r2SCAN+rVV10 gives a free-standing (111) film of 5 cation layers cut from polar orthorhombic (Pca21) HfO2 (polar axis c, with 1 × (O added as a peroxide) on each face per 45 Å² cell) (remark: not checked against measurements; includes the effect of the field from its faces' net charge) a slab energy in excess of the bulk crystal and free O2 at 0 K, divided by the total area of both surfaces of 1.792 J m⁻², a total energy referenced to the bulk monoclinic (P21/c) crystal and isolated O2 molecules at T = 0 K of 547.2 meV per cation and a surface peroxide formation energy E_f per extra O atom (bare slab reference, O2 reservoir, negative if favorable) of 0.081 eV.
HSE06 on r2SCAN+rVV10 geometries predicts that a freestanding (010)-oriented ZrO2 thin film 2 cation layers thick, cut from the ferroelectric orthorhombic Pca2_1 phase (bare slab, in-plane cell relaxed, areas taken before relaxation, polar axis [001]) (remark: not checked against measurements; the film left that phase as it relaxed, and what it became depends on the search) has a surface excess energy per unit area relative to the parent crystal, averaged over both sides of 0.607 J m⁻², an E_rel (reference: bulk monoclinic P21/c) of 570.8 meV per cation and a magnitude of the vacuum-level step across the film of 0.00 eV.
r2SCAN on r2SCAN+rVV10 geometries gives a free-standing (001) film of 2 cation layers cut from polar orthorhombic (Pca21) Hf0.5Zr0.5O2 (polar axis c, Hf and Zr in alternate planes, 1×2 cell, with 1 × (O²⁻ added on the positive face and O²⁻ taken off on the negative face) per 53 Å² cell, faces named by its polarization as cut) (remark: not checked against measurements; the film left that phase as it relaxed, and what it became depends on the search) a surface excess energy per unit area relative to the parent crystal, averaged over both sides of 1.227 J m⁻², an E_rel (reference: bulk monoclinic P21/c) of 1068.3 meV per cation and a vacuum level of the positively polarized surface relative to the negatively polarized surface of 0.00 eV.